Simulation summary

MgCoSnO4 in Imma
functional: r²SCAN+U shifted to the HSE06 gap
refractive index n (λ → ∞): 1.87
high-frequency dielectric constant: 3.50
refractive index at a wavelength of 589 nm: 1.91
optical birefringence (λ → ∞): 0.035
Δn(589 nm): 0.038
Abbe number (νd): 34

K2ReO3 in #193
functional: r²SCAN shifted to the HSE06 gap
refractive index n (λ → ∞): 2.01
high-frequency dielectric constant: 4.02
refractive index at a wavelength of 589 nm: 2.12
optical birefringence (λ → ∞): 0.347
Δn(589 nm): 0.532
Abbe number (νd): 9.3

Fe12O13 in #1
functional: r²SCAN+U shifted to the HSE06 gap
refractive index n (λ → ∞): 2.27
high-frequency dielectric constant: 5.14
refractive index at a wavelength of 589 nm: 2.52
optical birefringence (λ → ∞): 0.073
Δn(589 nm): 0.294
lowest photon energy with direct absorption coefficient α_dir ≥ 1 μm⁻¹: 1.89 eV

Cs2NbCl4F2 in C2/m
functional: r²SCAN+rVV10 shifted to the HSE06 gap
refractive index n (λ → ∞): 1.68
high-frequency dielectric constant: 2.83
refractive index at a wavelength of 589 nm: 1.71
optical birefringence (λ → ∞): 0.074
Δn(589 nm): 0.088
lowest photon energy with direct absorption coefficient α_dir ≥ 1 μm⁻¹: 3.18 eV

NaMnBr3 in #40
functional: r²SCAN+U+rVV10 shifted to the HSE06 gap
refractive index n (λ → ∞): 1.72
high-frequency dielectric constant: 2.95
refractive index at a wavelength of 589 nm: 1.75
optical birefringence (λ → ∞): 0.035
Δn(589 nm): 0.038
Abbe number (νd): 31

C13H18F3NO4 in #4
functional: r²SCAN+rVV10 shifted to the HSE06 gap
refractive index n (λ → ∞): 1.59
high-frequency dielectric constant: 2.54
refractive index at a wavelength of 589 nm: 1.61
optical birefringence (λ → ∞): 0.053
Δn(589 nm): 0.059
Abbe number (νd): 50

CsPtO2 in Cmcm
functional: r²SCAN+rVV10 shifted to the HSE06 gap
refractive index n (λ → ∞): 2.56
high-frequency dielectric constant: 6.57
optical birefringence (λ → ∞): 1.846
Δn(589 nm): 0.852
lowest photon energy with direct absorption coefficient α_dir ≥ 1 μm⁻¹: 1.65 eV
calculated absorption threshold measured from the band-gap energy: 0.01 eV

K3Sm2ErSe6 in C2/m
functional: r²SCAN+rVV10 shifted to the HSE06 gap
refractive index n (λ → ∞): 2.29
high-frequency dielectric constant: 5.23
refractive index at a wavelength of 589 nm: 2.44
optical birefringence (λ → ∞): 0.132
Δn(589 nm): 0.183
Abbe number (νd): 11

Lu3(SeO3)4F in #173
functional: r²SCAN shifted to the HSE06 gap
refractive index n (λ → ∞): 1.82
high-frequency dielectric constant: 3.30
refractive index at a wavelength of 589 nm: 1.84
optical birefringence (λ → ∞): 0.028
Δn(589 nm): 0.029
Abbe number (νd): 44

C16H11BrO in Pc
functional: r²SCAN+rVV10 shifted to the HSE06 gap
refractive index n (λ → ∞): 1.95
high-frequency dielectric constant: 3.80
refractive index at a wavelength of 589 nm: 2.10
optical birefringence (λ → ∞): 0.111
Δn(589 nm): 0.189
Abbe number (νd): 6.1

Ba3Sr2CaO6 in #12
functional: r²SCAN shifted to the HSE06 gap
refractive index n (λ → ∞): 1.89
high-frequency dielectric constant: 3.58
refractive index at a wavelength of 589 nm: 1.93
optical birefringence (λ → ∞): 0.003
Δn(589 nm): 0.005
Abbe number (νd): 30

Li2Nb4O11 in #12
functional: r²SCAN+rVV10 shifted to the HSE06 gap
refractive index n (λ → ∞): 2.00
high-frequency dielectric constant: 4.00
refractive index at a wavelength of 589 nm: 2.05
optical birefringence (λ → ∞): 0.141
Δn(589 nm): 0.156
Abbe number (νd): 28

CaAgPuCl6 in #163
functional: r²SCAN+rVV10 shifted to the HSE06 gap
refractive index n (λ → ∞): 1.75
high-frequency dielectric constant: 3.06
refractive index at a wavelength of 589 nm: 1.77
optical birefringence (λ → ∞): 0.040
Δn(589 nm): 0.043
Abbe number (νd): 44

K2CoPd2O6 in C2/m
functional: r²SCAN+U shifted to the HSE06 gap
refractive index n (λ → ∞): 2.38
high-frequency dielectric constant: 5.68
refractive index at a wavelength of 589 nm: 2.66
optical birefringence (λ → ∞): 0.423
Δn(589 nm): 0.610
lowest photon energy with direct absorption coefficient α_dir ≥ 1 μm⁻¹: 2.29 eV

RbF4 in P1
functional: r²SCAN shifted to the HSE06 gap
refractive index n (λ → ∞): 1.74
high-frequency dielectric constant: 3.02
refractive index at a wavelength of 589 nm: 1.85
optical birefringence (λ → ∞): 0.846
Δn(589 nm): 1.053
lowest photon energy with direct absorption coefficient α_dir ≥ 1 μm⁻¹: 3.83 eV

Ba2SrBi2 in #164
functional: r²SCAN shifted to the HSE06 gap+SOC
refractive index n (λ → ∞): 3.35
high-frequency dielectric constant: 11.2
refractive index at a wavelength of 589 nm: 3.46
optical birefringence (λ → ∞): 0.043
Δn(589 nm): 0.028
lowest photon energy with direct absorption coefficient α_dir ≥ 1 μm⁻¹: 0.72 eV

BaRhF5 in P212121
functional: r²SCAN shifted to the HSE06 gap
refractive index n (λ → ∞): 1.69
high-frequency dielectric constant: 2.84
refractive index at a wavelength of 589 nm: 1.71
optical birefringence (λ → ∞): 0.031
Δn(589 nm): 0.038
Abbe number (νd): 39

Rb5Hf2F13 in #12
functional: r²SCAN shifted to the HSE06 gap
refractive index n (λ → ∞): 1.44
high-frequency dielectric constant: 2.08
refractive index at a wavelength of 589 nm: 1.45
optical birefringence (λ → ∞): 0.010
Δn(589 nm): 0.011
Abbe number (νd): 97

beta-Na2UO4 in #61
functional: r²SCAN shifted to the HSE06 gap+SOC
refractive index n (λ → ∞): 1.88
high-frequency dielectric constant: 3.52
refractive index at a wavelength of 589 nm: 1.92
optical birefringence (λ → ∞): 0.010
Δn(589 nm): 0.030
Abbe number (νd): 25

MgMn6Nb4O18 in #143
functional: r²SCAN+U shifted to the HSE06 gap
refractive index n (λ → ∞): 2.29
high-frequency dielectric constant: 5.25
refractive index at a wavelength of 589 nm: 2.40
optical birefringence (λ → ∞): 0.100
Δn(589 nm): 0.267
lowest photon energy with direct absorption coefficient α_dir ≥ 1 μm⁻¹: 1.70 eV

C11H17Cl3O4 in #4
functional: r²SCAN+rVV10 shifted to the HSE06 gap
refractive index n (λ → ∞): 1.61
high-frequency dielectric constant: 2.60
refractive index at a wavelength of 589 nm: 1.63
optical birefringence (λ → ∞): 0.087
Δn(589 nm): 0.091
Abbe number (νd): 64

PaCl4F in #87
functional: r²SCAN+rVV10 shifted to the HSE06 gap
refractive index n (λ → ∞): 1.81
high-frequency dielectric constant: 3.27
refractive index at a wavelength of 589 nm: 1.86
optical birefringence (λ → ∞): 0.288
Δn(589 nm): 0.326
Abbe number (νd): 23

CsHgIrF6 in #149
functional: r²SCAN shifted to the HSE06 gap+SOC
refractive index n (λ → ∞): 1.74
high-frequency dielectric constant: 3.04
refractive index at a wavelength of 589 nm: 2.25
optical birefringence (λ → ∞): 0.304
Δn(589 nm): 0.970
lowest photon energy with direct absorption coefficient α_dir ≥ 1 μm⁻¹: 2.00 eV

Na4Ge2Te5 in #2
functional: r²SCAN+rVV10 shifted to the HSE06 gap
refractive index n (λ → ∞): 2.65
high-frequency dielectric constant: 7.03
refractive index at a wavelength of 589 nm: 3.31
optical birefringence (λ → ∞): 0.323
Δn(589 nm): 0.567
lowest photon energy with direct absorption coefficient α_dir ≥ 1 μm⁻¹: 1.98 eV

C20H20N2NiO10 in #2
functional: r²SCAN+rVV10 shifted to the HSE06 gap
refractive index n (λ → ∞): 1.82
high-frequency dielectric constant: 3.31
refractive index at a wavelength of 589 nm: 1.88
optical birefringence (λ → ∞): 0.444
Δn(589 nm): 0.529
Abbe number (νd): 17

Li2CeNiO4 in I-4m2
functional: r²SCAN+U shifted to the HSE06 gap
refractive index n (λ → ∞): 2.06
high-frequency dielectric constant: 4.26
refractive index at a wavelength of 589 nm: 2.12
optical birefringence (λ → ∞): 0.027
Δn(589 nm): 0.025
Abbe number (νd): 24

CuSnTeO6 in C2/c
functional: r²SCAN shifted to the HSE06 gap
refractive index n (λ → ∞): 1.98
high-frequency dielectric constant: 3.91
refractive index at a wavelength of 589 nm: 2.04
optical birefringence (λ → ∞): 0.057
Δn(589 nm): 0.063
Abbe number (νd): 21

CaY2Te4 in #63
functional: r²SCAN+rVV10 shifted to the HSE06 gap
refractive index n (λ → ∞): 2.81
high-frequency dielectric constant: 7.91
refractive index at a wavelength of 589 nm: 3.20
optical birefringence (λ → ∞): 0.062
Δn(589 nm): 0.139
lowest photon energy with direct absorption coefficient α_dir ≥ 1 μm⁻¹: 1.78 eV

KCOF3 in #14
functional: r²SCAN shifted to the HSE06 gap
refractive index n (λ → ∞): 1.42
high-frequency dielectric constant: 2.00
refractive index at a wavelength of 589 nm: 1.42
optical birefringence (λ → ∞): 0.030
Δn(589 nm): 0.032
Abbe number (νd): 110

LiCa2InCl6 in #146
functional: r²SCAN+rVV10 shifted to the HSE06 gap
refractive index n (λ → ∞): 1.80
high-frequency dielectric constant: 3.23
refractive index at a wavelength of 589 nm: 1.84
optical birefringence (λ → ∞): 0.016
Δn(589 nm): 0.013
Abbe number (νd): 25

RbK2UTe4 in #10
functional: r²SCAN+rVV10 shifted to the HSE06 gap
refractive index n (λ → ∞): 2.58
high-frequency dielectric constant: 6.65
refractive index at a wavelength of 589 nm: 2.47
optical birefringence (λ → ∞): 0.413
Δn(589 nm): 0.421
lowest photon energy with direct absorption coefficient α_dir ≥ 1 μm⁻¹: 1.05 eV

K8SnSb4 in Fd-3m
functional: r²SCAN+rVV10 shifted to the HSE06 gap
refractive index n (λ → ∞): 2.63
high-frequency dielectric constant: 6.91
refractive index at a wavelength of 589 nm: 2.61
lowest photon energy with direct absorption coefficient α_dir ≥ 1 μm⁻¹: 0.87 eV
calculated absorption threshold measured from the band-gap energy: 0.03 eV
lowest photon energy with direct absorption coefficient α_dir ≥ 10 μm⁻¹: 1.66 eV